## SnGeF4 [C2221]
PBE results
bulk modulus: 8 GPa

## Zn2Mg3O5 [C2/m]
SevenNet-0 (machine-learned potential) results
bulk modulus: 154 GPa

## ZnIrHfCa [F-43m]
PET-MAD-S 1.6 (machine-learned potential) results
bulk modulus: 105 GPa

## chalcopyrite MgSiAs2 [I-42d]
r²SCAN+rVV10 results
bulk modulus: 67 GPa

## InAlO3 [R3c]
SevenNet-l3i5+D3(BJ) (machine-learned potential) results
bulk modulus: 174 GPa

## CuAuPtCo [Pmm2]
EAM (force field) results
bulk modulus: 187 GPa

## Sn3SSe5 [R3]
PET-OMat-S+D3(BJ) (machine-learned potential) results
bulk modulus: 38 GPa

## NbSbO5 [Cmc21]
SevenNet-0 (machine-learned potential) results
bulk modulus: 94 GPa

## Sc3AlIn2N6 [C2/m]
PET-OMat-S (machine-learned potential) results
bulk modulus: 184 GPa

## Si2GeC [P-4m2]
GFN1-xTB (tight binding) results
bulk modulus: 125 GPa

## ZnCd3S2Te2 [Cmm2]
PET-MAD-S 1.6 (machine-learned potential) results
bulk modulus: 49 GPa

## rocksalt BaS [Fm-3m]
PBEsol+D3 results
bulk modulus: 47 GPa
experimental value: bulk modulus = 55.6 GPa